Formula & System & Functional & Remark & Activation energy [eV] & Reverse barrier from the adsorbed products [eV] & Overall kinetic barrier for reaction and desorption (largest cumulative climb between any state and a later one) [eV] \\
\hline
amorphous SiO$_{2}$ with 4.1×10¹⁴ OH/cm² & reaction O-H* + O-Sb(OEt)2* → (O)2Sb(OEt)* + EtOH (later ligand exchange; following O-H* + Sb(OEt)3 → O-Sb(OEt)2* + EtOH; the grafted Sb is bonded to one O of the surface), surface cell area 1.45 nm² & HSE06-D3(BJ)//r2SCAN+rVV10 & r2SCAN+rVV10 missed its lab check on barriers; one patch of a glass that a learned potential made & 0.74 & 0.08 & 0.80 \\